{"formula": "CdNi2Zn7O10", "sg": "P3m1", "xc": "PBE+U", "lattice parameter a [Å]": 3.306, "cell length c [Å]": 26.73}
{"formula": "TeSe5", "sg": "C2", "case": "+1.2% biaxial strain in the (001) plane", "xc": "PBE+D3(BJ)", "lattice parameter a [Å]": 14.31, "cell length b [Å]": 8.277, "cell length c [Å]": 5.241, "density [g/cc]": 5.589, "mean nearest-neighbour distance [Å]": 2.483, "d_min(Te–first shell) [Å]": 2.615}
{"formula": "beta-Sn3N4", "sg": "P63/m", "case": "-3% uniaxial strain along [0001]", "observed": "unstrained Sn3N4 (γ, spinel, Fd-3m): density 7.42 g/cm³", "xc": "GGA-PBEsol", "lattice parameter a [Å]": 8.904, "cell length c [Å]": 3.332, "density [g/cc]": 5.983, "mean nearest-neighbour distance [Å]": 2.020, "d_min(N–first shell) [Å]": 2.019, "d_max from N to its first coordination shell [Å]": 2.059}
{"formula": "Cd3Be3SSe5", "sg": "P3m1, No. 156", "case": "(0001)-plane biaxial strain: -3%", "xc": "GGA-PBE", "lattice parameter a [Å]": 3.830, "cell length c [Å]": 20.39, "density [g/cc]": 5.071, "mean nearest-neighbour distance [Å]": 2.330, "d_min(Se–first shell) [Å]": 2.205, "d_max from Se to its first coordination shell [Å]": 2.630}
{"formula": "ordered W0.5Mo0.5", "sg": "Cmmm, No. 65", "case": "(010)-plane biaxial strain: +1.5%", "xc": "GGA-PBE", "lattice parameter a [Å]": 3.214, "cell length b [Å]": 4.427, "cell length c [Å]": 4.554, "density [g/cc]": 14.34, "mean nearest-neighbour distance [Å]": 2.736, "d_min(W–first shell) [Å]": 2.736}
{"formula": "Ta3W2Cr3N4", "sg": "P4mm, No. 99", "case": "external pressure of 6 GPa", "xc": "GGA-PBE", "lattice parameter a [Å]": 3.009, "cell length c [Å]": 14.88, "density [g/cc]": 13.83, "mean nearest-neighbour distance [Å]": 2.099, "d_min(N–first shell) [Å]": 1.990, "d_max from N to its first coordination shell [Å]": 2.287}
{"formula": "NbOTe", "sg": "Pmn21", "case": "at 10 GPa", "xc": "GGA-PBEsol", "lattice parameter a [Å]": 3.471, "cell length b [Å]": 5.173, "cell length c [Å]": 5.474, "density [g/cc]": 7.990, "mean nearest-neighbour distance [Å]": 2.250, "d_min(O–first shell) [Å]": 2.009}
{"formula": "stannite Cu2CdSiTe4", "sg": "I-42m, No. 121", "case": "[110] axis strained uniaxially by +2.4%", "observed": "unstrained Cu2CdSiTe4 (stannite, I-42m): a = 6.11, c = 11.811 Å (300 K); unstrained Cu2CdSiTe4 (tetragonal, I-42m): density 5.8811 g/cm³ (calculated from X-ray cell)", "xc": "GGA-PBEsol", "lattice parameter a [Å]": 6.176, "cell length c [Å]": 11.62, "density [g/cc]": 5.831, "mean nearest-neighbour distance [Å]": 2.589, "d_min(Si–first shell) [Å]": 2.557, "d_max from Si to its first coordination shell [Å]": 2.565}
{"formula": "β-copper(II) pyrophosphate", "case": "external pressure of 3 GPa", "observed": "Cu2P2O7 (C2/c) at ambient pressure: density 4.15 g/cm³", "xc": "GGA-PBEsol", "lattice parameter a [Å]": 6.820, "cell length b [Å]": 8.079, "cell length c [Å]": 4.517, "density [g/cc]": 4.253, "mean nearest-neighbour distance [Å]": 1.600, "d_min(O–first shell) [Å]": 1.519}
{"formula": "VW2NbS8", "sg": "Pmm2", "case": "-1% uniaxial strain along [100]", "xc": "PBE+D3(BJ)", "lattice parameter a [Å]": 3.156, "cell length b [Å]": 11.95, "cell length c [Å]": 5.531, "density [g/cc]": 6.114, "mean nearest-neighbour distance [Å]": 2.390, "d_min(V–first shell) [Å]": 2.357}
{"formula": "ordered Sn0.25Ge0.5625Si0.1875", "sg": "P3m1, No. 156", "xc": "GGA-PBEsol", "lattice parameter a [Å]": 4.132, "cell length c [Å]": 27.11, "density [g/cc]": 5.023, "mean nearest-neighbour distance [Å]": 2.471}
{"formula": "LaBiAl2O6", "sg": "I-42m", "xc": "r²SCAN", "lattice parameter a [Å]": 5.325, "cell length c [Å]": 7.616, "density [g/cc]": 7.656, "mean nearest-neighbour distance [Å]": 2.021, "d_min(O–first shell) [Å]": 1.904, "d_max from O to its first coordination shell [Å]": 1.904}